First-principles data

We ran N12-SX on ordered Cd<sub>0.5</sub>Zn<sub>0.5</sub>S<sub>0.75</sub>Te<sub>0.25</sub>(11-20) surface in No. 160 (film 10.1 angstroms in thickness) and found that its E<sub>vac</sub> − E<sub>CBM</sub> is 3.41 eV.
We ran PBEsol on stannite Cu<sub>2</sub>HgGeTe<sub>4</sub>(100) surface in No. 121 (film 9.2 angstroms in thickness) and found that its E<sub>vac</sub> − E<sub>CBM</sub> is 4.74 eV.
We ran PBEsol on the (101) surface of CaBi2F8 in I4/mmm (10.0 Å film) and found that its E<sub>vac</sub> − E<sub>CBM</sub> is 3.63 eV.
We ran LDA on CdHgOSe(100) surface in No. 29 (film 10.0 angstroms in thickness) and found that its E<sub>vac</sub> − E<sub>CBM</sub> is 5.29 eV.
We ran PBEsol on the (11-20) surface of LaAgSeTe in R-3m (9.5 Å film) and found that its E<sub>vac</sub> − E<sub>CBM</sub> is 3.02 eV.
When SrScIn(100) surface in No. 129 (film 9.8 angstroms in thickness) is calculated with r²SCAN+SOC, the E<sub>vac</sub> − E<sub>CBM</sub> is 3.01 eV.
We ran LDA on Ag<sub>2</sub>ZnSiO<sub>4</sub>(100) surface in No. 82 (film 4.9 angstroms in thickness) and found that its E<sub>vac</sub> − E<sub>CBM</sub> is 4.05 eV.
We ran HSE06 on KRuTeO<sub>6</sub>(11-20) surface in No. 149 (film 10.4 angstroms in thickness) (remark: not the ground state) and found that its E<sub>vac</sub> − E<sub>CBM</sub> is 5.84 eV.
We ran r2SCAN on K<sub>2</sub>PdS<sub>2</sub>(100) surface in No. 71 (film 10.8 angstroms in thickness) and found that its E<sub>vac</sub> − E<sub>CBM</sub> is 2.52 eV.
When the Sb<sub>Mo</sub> defect (8-fold site) in a sheet of MoSTe (1-in-12 replacement) is calculated with HSE06 (remark: doubtful), the E<sub>vac</sub> − E<sub>CBM</sub> is 4.75 eV.
We ran r2SCAN on Ga<sub>4</sub>BAs<sub>4</sub>Sb(11-20) surface in No. 160 (film 3.9 angstroms in thickness) and found that its E<sub>vac</sub> − E<sub>CBM</sub> is 3.76 eV.
When an ultrathin sheet of Sn<sub>2</sub>ZrF<sub>8</sub> in No. 12 (2-layer) is calculated with HSE06, the E<sub>vac</sub> − E<sub>CBM</sub> is 1.79 eV.
We ran r²SCAN+D3(BJ) on a sheet of Ga4TeSeS2 in Pm (2 layers) (remark: doubtful) and found that its E<sub>vac</sub> − E<sub>CBM</sub> is 3.64 eV.
When BaVAsO<sub>6</sub>(11-20) surface in No. 149 (film 7.5 angstroms in thickness) is calculated with HSE06, the E<sub>vac</sub> − E<sub>CBM</sub> is 4.80 eV.
We ran r²SCAN+D3(BJ) on an ultrathin sheet of LaFAt<sub>2</sub> in No. 160 (3-layer) (remark: doubtful: the result may have an error that comes from the set-up or the analysis) and found that its E<sub>vac</sub> − E<sub>CBM</sub> is 3.52 eV.
We ran PBEsol on IrSbP(010) surface in No. 14 (film 6.2 angstroms in thickness) and found that its E<sub>vac</sub> − E<sub>CBM</sub> is 4.60 eV.